r²SCAN+U run on cubic V2MoO7 (space group Pa-3, cubic) finished: calculated band gap = 0.58 eV
r²SCAN run on monoclinic MnAl2O5 (space group Cc, monoclinic) finished: shear modulus = 137 GPa, Young's modulus = 344 GPa
r²SCAN run on rhombohedral SrGeF6 (space group R-3, rhombohedral) finished: shear modulus = 30 GPa, Young's modulus = 75 GPa
HSE run on triclinic Hf10SnO21 (space group P-1, triclinic) finished: calculated band gap = 3.22 eV
r²SCAN run on monoclinic TlBiMoO5 (space group C2/m, monoclinic) finished: energy of formation = -1.67 eV per atom
r²SCAN+rVV10 run on (100) monoclinic TeSe4 surface (space group Cc, monoclinic) finished: surface energy = 0.11 J/m²
r²SCAN+rVV10 run on triclinic Ca4Ag4Bi4Ge4(OH)3Se14Cl (space group P-1, triclinic) finished: density = 6.02 g/cm³, energy above competing phases = 69 meV/atom, cohesive energy = 3.69 eV/atom
r²SCAN run on Hf20Nb6N27 (space group Fm-3m) finished: calculated band gap = 0.00 eV
r²SCAN run on monoclinic In4B9N13 (space group Cm, monoclinic) finished: density = 4.04 g/cm³, energy above competing phases = 78 meV/atom, cohesive energy = 5.81 eV/atom
r²SCAN run on monoclinic W4BeB4 (space group C2/m, monoclinic) finished: energy of formation = -0.35 eV per atom
r²SCAN+D4 run on monoclinic ZrPo3 (space group P2_1/m, monoclinic) finished: density = 9.12 g/cm³, energy above competing phases = 9 meV/atom, states at Fermi level = 0.33 per eV per atom
GGA-PBEsol run on (001) tetragonal ordered CuSe0.5S0.5 surface (space group I-42d, tetragonal) finished: work function = 5.58 eV
r²SCAN run on (110) orthorhombic Zn4PS2Br surface (space group Pmn2_1, orthorhombic) finished: ionization potential = 5.95 eV
r²SCAN run on tetragonal KTi6Ru6Al2Bi2 (space group P-4m2, tetragonal) finished: bulk modulus = 80 GPa
r²SCAN run on NaPdSn (space group Pnma), (101) surface (remark: on (101), C next to Pd, O to Na and Sn) finished: energy of CO2's fragments side by side in r2SCAN = 0.02 eV
HSE run on trigonal LiAg5Br6 (space group P3m1, trigonal) finished: calculated band gap = 2.29 eV